DFT results

crystal & space group & system & method & remark & result \\
\hline
Sr$_{2}$Zn$_{3}$Ga$_{5}$ & P$\bar{4}$m2, #115 & - & GGA-PBEsol & doubtful & D(E) averaged from about 0.4 eV below to about 0.4 eV above E$_{F}$ 0.317 states/eV per atom \\
ordered Fe$_{2}$CoSn$_{0.5}$Si$_{0.5}$ & P$\bar{4}$m2, #115 & $\mathrm{Ru_{Fe}}$ defect (13-fold site), on 1 of 16 sublattice sites & r²SCAN & - & D(E) averaged from about 0.4 eV below to about 0.4 eV above E$_{F}$ 0.601 states/eV per atom; spin polarization near E$_{F}$ -34.17 %; total spin moment m$_{s}$ of the cell 46.89 μB; maximum site-projected spin moment 3.018 μB \\
Ti2Ag3 & P4/nmm & - & SevenNet-0 (machine-learned potential) & - & single-crystal elastic constant C11 111.4 GPa; single-crystal elastic constant C12 119.8 GPa; single-crystal elastic constant C13 101.1 GPa; single-crystal elastic constant C33 105.7 GPa; single-crystal elastic constant C44 42.87 GPa \\
La$_{5}$Pd$_{2}$Al & Fmmm, #69 & $\mathrm{Pb_{Al}}$ defect, on 1 of 4 sublattice sites & HSE12s & - & D(E) averaged from about 0.4 eV below to about 0.4 eV above E$_{F}$ 0.961 states/eV per atom \\
TiFeIrIn & F$\bar{4}$3m, #216 & - & SOGGA & - & D(E) averaged from about 0.4 eV below to about 0.4 eV above E$_{F}$ 0.466 states/eV per atom \\
Mg2InN & R-3m & neutral Mg vacancy, 28-atom cell, from the pure elements & HSE & doubtful: it includes the strain energy of another functional's geometry & formation enthalpy 3.1 eV \\
Cu2SnS3 & - & (010) film, about 11 Å thick (on the ordered crystal's own axes) & MS0 & - & computed bandgap energy 0.2 eV \\
L12 NbRh$_{3}$ & - & - & r²SCAN & - & D(E) averaged from about 0.4 eV below to about 0.4 eV above E$_{F}$ 0.582 states/eV per atom \\